Calculated properties

IrCuAl4 in R-3m, Fe substituting for Ir, 1 in 4 / PBE / unit-cell parameter a: 4.113 Å / lattice parameter c: 20.27 Å / mean dopant-site bond length (CN = 8): 2.449 Å / relative change in volume per atom: -1.289 %
monoclinic CaYAgGe (100) surface in C2/m, #12, film 5.5 angstroms in thickness / MACE-MPA-0 (machine-learned potential) / E_surf: 0.57 J/m^2
BiNbS2Se2 in Pm, sheet, 3 layers / PBE+D3(BJ) (remark: doubtful) / valence band maximum below the vacuum level: 5.43 eV
LuGaO3 in C2/m / r2SCAN / harmonic mean of the directional hole effective masses: 1.270 m_e